With a mean-field microkinetic model on r²SCAN+rVV10//rev-vdW-DF2 (worse than guessing on published processes), we obtain for ABC-type thermal Ru ALD on Ru(0001) (A = RuCp(CO)2Me, B = O2, C = NH3) (doses: 10 Pa for 2 s then 100 Pa for 10 s then 100 Pa for 10 s, with 5 s purges) (remark: this model missed its lab check; the model has no sink for the precursor's carbon, so any that stays limits growth; no growth of Ru, with solid C favoured; that may be false, as this functional puts deposition too far uphill) a net areal density of Ru atoms added per cycle at 100 °C of 0.00 atoms/nm² and a net areal density of Ru atoms added per cycle at 200 °C of 0.00 atoms/nm².